Simulation summary

According to r2SCAN, of the electrons alone, at long wavelengths, Lu2Ti2O5Se2 in I4/mmm has a RI of 2.644 and an optical anisotropy Δn of 0.111.